Ag at the In position (4-fold site) in MgLa2Zn4In3 (space group C222, No. 21) (1 in 9) was studied in DFT-r2SCAN, where its density of states within about 0.4 eV of the Fermi level equals 0.433 states/eV per atom. A neutral vacancy on the Nb sublattice in Nb2Cr3Co (space group R-3m, No. 166) (24-atom cell) was studied in DFT-PBEsol, where its mean outward shift of the defect site's first shell of neighbours equals -0.039 Å and its largest shift of a host atom equals 0.184 Å. Within DFT-PBEsol, Pt2NiGe4(11-20) (space group R-3m, No. 166) (7.8 Å film) is found to have a density of states within about 0.2 eV of the Fermi level of 0.485 states/eV per atom. Within HISS, a (110) film of CaSnO3 (about 12 Å thick (on the ordered crystal's own axes), with Sr for the outermost Ca) (remark: doubtful: the cells may differ in a second way, such as a distortion that only some of them made, so their differences needn't come from the stated change) is found to have a theoretical band gap of 4.29 eV. Within r2SCAN+D3(BJ), LaAu2GaSi (space group P4/nmm) is found to have a volume of 19.8 Å³/atom. Sc substituting for La in SrLa2O4 (space group Fd-3m) (1 in 8) was studied in DFT-PBEsol, where its theoretical widest gap near the Fermi level equals 3.527 eV and its theoretical gap between filled and empty levels equals 3.527 eV. Within r2SCAN+SOC, Ag3Cu(110) (space group P4/mmm, No. 123) (4.0 Å film) (remark: doubtful) is found to have a density of states within about 0.2 eV of the Fermi level of 0.269 states/eV per atom. Mg2MnCl6 (space group C2/m, No. 12) was studied in DFT-r2SCAN, where its largest spin moment on one atom equals 4.561 μB. barium nitride hydride (Ba2NH) (space group P-3m1, No. 164) was studied in DFT-HSE06, where its lattice constant a equals 3.911 Å, its lattice constant c equals 6.947 Å, its density equals 5.226 g/cm³, its mean distance to the nearest neighbour equals 2.787 Å and its shortest distance between two atoms equals 2.719 Å. Within DFT-r2SCAN, MgHf4Zr5(110) (space group P4/mmm, No. 123) (8.9 Å film) is found to have a work function of 3.78 eV. The (100) surface of WRh3 (space group Pmmn) (4.3 Å film) was studied in HISS, where its theoretical band gap equals 0.00 eV. The (001) surface of YNiGa2 (space group Cmcm) (9.9 Å film) was studied in SOGGA, where its work function equals 4.13 eV. Within DFT-HSE06, RuRh2Ga3(10-10) (space group P-3m1, No. 164) (3.7 Å film) is found to have a theoretical band gap of 0.00 eV. Heusler TiPd2Al(110) (10.9 Å film) was studied in r2SCAN+SOC, where its work function equals 4.29 eV. In at the Cd position in NaTlCdTe2 (space group C2/m, No. 12) (1 in 6) was studied in DFT-PBEsol, where its substitution energy equals 0.58 eV. Li3AcBi2(11-20) (space group P-3m1, No. 164) (9.5 Å film) was studied in DFT-r2SCAN, where its electron affinity equals 2.81 eV.